HSE06 predicts that Zr on the Nb site in NbTi$_2$B$_4$ (Immm) (1 in 5) has a density of states within about 0.4 eV of the Fermi energy of 0.218 states/eV per atom. r2SCAN+rVV10 predicts that Co substituting for Ir in CaIrP (P213) (1 in 8) has a density of states within about 0.4 eV of the Fermi energy of 0.250 states/eV per atom. HSE12s gives a neutral Th vacancy in AlPtTh (P31m) (54-atom cell) a density of states within about 0.4 eV of the Fermi energy of 0.426 states/eV per atom. r2SCAN-L predicts that neutral H at an interstitial site in SnPbS$_2$ (P3m1) (36-atom cell) has a density of states within about 0.4 eV of the Fermi energy of 0.185 states/eV per atom. r2SCAN gives a neutral Cu vacancy in CuAu$_3$Ba$_2$ (Fmmm) (36-atom cell) a density of states within about 0.4 eV of the Fermi energy of 0.371 states/eV per atom. PBEsol predicts that InPdCa$_4$ (C2/c) has a density of states within about 0.4 eV of the Fermi energy of 0.675 states/eV per atom. r2SCAN predicts that a neutral Mo vacancy (5-fold site) in Mo$_2$WTa$_3$N$_4$ (P4mm) (40-atom cell) has a density of states within about 0.4 eV of the Fermi energy of 0.358 states/eV per atom. PBEsol gives Cu$_6$PdPt (P4/mmm) a density of states within about 0.4 eV of the Fermi energy of 0.439 states/eV per atom.